r2SCAN run on a-InGaZnO₄, Ga atom (bonded to 5 O; 3.27 Å from the defect) at an O vacancy holding two H (charge 0; as two H on metals; the missing O was bonded to 3 In and 1 Zn; nearest metals In at 2.1 Å, In at 2.3 Å, Zn at 2.3 Å, In at 2.4 Å and Zn at 2.9 Å) (remark: not checked against measurements; a learned potential made the glass; includes a lasting rearrangement of the glass; with the core hole its sign may differ) finished: Ga 1s binding energy shift in the initial-state approximation, relative to the Ga mean in the pristine film = 0.44 eV, ΔE_B(Ga 1s, initial state) with respect to the same site in the defect-free cell = 0.15 eV